Formula & Symmetry & Functional & Remark & Result \\
\hline
Lu(SeO3)F & P21/m & r²SCAN & elastically unstable & elastic constant (C46) -16.3 GPa \\
Sr$_6$SeS$_5$ & C2/m, No. 12 & r2SCAN+rVV10 & - & bulk modulus 53 GPa \\
Cs$_2$RbLaCl$_6$ & C2/m, No. 12 & r2SCAN+rVV10 & - & electrons per atom (filled shells, Cs 5p) 6.0; band centre from the valence band top (filled shells, Cs 5p) -5.80 eV; electrons per atom (filled shells, Rb 4p) 6.0; band centre from the valence band top (filled shells, Rb 4p) -8.01 eV; electrons per atom (filled shells, La 5d) 1.6; electrons per atom (filled shells, La 4f) 0.2 \\
Sc$_3$ZnGa$_3$Ge$_2$ & P$\bar{6}$2m, No. 189 & r²SCAN & - & interband ε2 (3 eV) 21; interband ε2 (5 eV) 8.3 \\
BaScP & P4/nmm, No. 129 & r2SCAN+rVV10 & - & unscreened plasma energy of free electrons 1.69 eV; least unscreened plasma energy over polarisations 1.53 eV; lowest plasmon 8.88 eV; sunlight absorbed by an opaque piece 66 %; daylight through a 10 nm film 59 %; width of hyperbolic range 0.00 eV \\
Hf2MnIr & P4/mmm & r²SCAN & - & states at the Fermi level per eV per atom of its element (Hf 5d) 0.15; states at the Fermi level per eV per atom of its element (Mn 3d) 0.24; states at the Fermi level per eV per atom of its element (Ir 5d) 0.29 \\
Na$_2$CaIrO$_4$ & P2/m, No. 10 & r²SCAN & - & nearest neighbours (Ir–O) 2.05 Å; nearest neighbours (Ca–O) 2.28 Å; nearest neighbours (Na–O) 2.31 Å \\
pyrochlore Y$_2$Pt$_2$O$_7$ & - & r²SCAN & - & bulk over shear modulus 2.05; longitudinal sound speed 6.39 km/s; transverse sound speed 3.48 km/s; mean sound speed 3.88 km/s; Debye temperature 504 K; minimum lattice thermal conductivity 1.4 W/(m K) \\
Cu$_2$(OH)$_3$Cl (dicopper chloride trihydroxide) & P2$_1$/m, No. 11 & r2SCAN+rVV10 & - & electron effective mass 4.70 m_e \\
C$_{13}$H$_{13}$NO$_3$S & P2$_1$, No. 4 & r2SCAN+SOC & - & r2SCAN gap with the coupling 3.79 eV \\
AcMnOsGe$_2$ & I$\bar{4}$m2, No. 119 & r²SCAN & - & nearest neighbours (Mn–Ge) 2.49 Å; nearest neighbours (Os–Ge) 2.49 Å; nearest neighbours (Ac–Ge) 3.32 Å \\
Eu$_3$BiHf$_4$O$_{14}$ & R$\bar{3}$m, No. 166 & r²SCAN & - & mean Bader charge (Eu) 2.11 e; mean Bader charge (Bi) 2.02 e; mean Bader charge (Hf) 2.72 e; mean Bader charge (O) -1.37 e \\
La3Pd2Al9 & Immm & r²SCAN & - & mean Bader basin volume (La) 22.5 Å³; mean Bader basin volume (Pd) 26.7 Å³; mean Bader basin volume (Al) 18.3 Å³ \\
NbV4Ni4P4 & I4/m & r²SCAN & - & states at the Fermi level 0.53 per eV per atom \\
BaLaNiO$_4$ & I4mm, No. 107 & r2SCAN+U & - & electrons per atom (filled shells, Ni 3d) 8.1; band centre from the Fermi level (filled shells, Ni 3d) -3.77 eV; electrons per atom (filled shells, O 2p) 5.0; band centre from the Fermi level (filled shells, O 2p) -2.40 eV \\
Fe$_2$Co$_3$Pt$_4$ & C2/m, No. 12 & r²SCAN & - & field gradient Vzz (Fe) 1.18 ×10²¹ V/m²; field gradient's asymmetry (Fe) 0.84 \\
Bi$_2$CoO$_3$(SO$_4$) & Pbcm, No. 57 & r2SCAN+U+rVV10 & - & hole mass (along c) 2.0 m_e; hole mass (along b) 34 m_e \\
CrMnCo$_2$ & P4/mmm, No. 123 & r²SCAN & - & magnetic moment 1.76 μB/atom \\
LaPdP & I4$_1$md, No. 109 & r²SCAN & - & interband ε2 (3 eV) 12; interband ε2 (5 eV) 8.4 \\
TiNbO$_4$ & Cmmm, No. 65 & r2SCAN+U & - & permittivity at 633 nm (ε1) 2.3; permittivity at 633 nm (ε2) 1.3 \\
Ba$_3$Sr$_3$AgIn$_2$ & P$\bar{6}$2m, No. 189 & r²SCAN & - & mean Bader charge (Ba) 0.89 e; mean Bader charge (Sr) 1.18 e; mean Bader charge (Ag) -1.91 e; mean Bader charge (In) -2.15 e \\
KCuZrTe$_2$Se & Cmcm, No. 63 & HSE06 & - & theoretical least direct gap 0.34 eV; theoretical band gap with spin-orbit coupling 0.21 eV; theoretical least direct gap with spin-orbit coupling 0.21 eV \\
LiYGe$_2$O$_6$ & C2/c, No. 15 & r²SCAN & - & electron mass (along c) 0.43 m_e; electron mass (normal to the bc plane) 0.50 m_e; electron mass (along b) 0.52 m_e \\
Hg$_2$P$_3$Cl & C2/c, No. 15 & r²SCAN & - & theoretical band gap 1.38 eV \\
La3Al4 & Cmcm & r²SCAN & - & states at the Fermi level per eV per atom of its element (La 5d) 0.79; states at the Fermi level per eV per atom of its element (La 4f) 0.073; states at the Fermi level per eV per atom of its element (Al 3p) 0.29 \\
MnFeN$_2$ & I$\bar{4}$2d, No. 122 & r²SCAN & - & Curie temperature 1090 K; mean field temperature 1550 K; Curie Weiss temperature -1830 K; magnon bandwidth 487 meV \\
MgNb$_2$V$_2$O$_8$ & C2, No. 5 & r2SCAN+U & - & mean Bader basin volume (Mg) 5.4 Å³; mean Bader basin volume (Nb) 9.8 Å³; mean Bader basin volume (V) 9.7 Å³; mean Bader basin volume (O) 15.3 Å³ \\
Cr2MoO6 & P42/mnm & HSE06 & - & theoretical band gap 2.10 eV \\
C$_{34}$H$_{28}$CoN$_4$O$_{10}$ & P$\bar{1}$, No. 2 & r2SCAN+rVV10 & - & magnetisation 0.049 T \\
Y5Sn3 & I4/mcm & r²SCAN & - & theoretical band gap with spin-orbit coupling 0.00 eV \\
Co$_2$AuAl$_3$ & P4/mmm, No. 123 & r²SCAN & - & absorption of a small sphere in water (400 to 700 nm) 16 μm²/μm³; absorption of a small sphere in water (700 to 1350 nm) 9.1 μm²/μm³ \\
LaAuO2 & P63/mmc & r²SCAN & - & electron density of states mass 1.3 m_e; effective density of conduction states at 300 K 3.9e+19 per cm³; distance to the next conduction band 0.27 eV; hole mass 1.9 m_e; hole density of states mass 6.1 m_e; effective density of valence states at 300 K 3.8e+20 per cm³ \\